Calculations on AsHfRh [P6̄2m] with PBEsol yield a K0 of 196 GPa.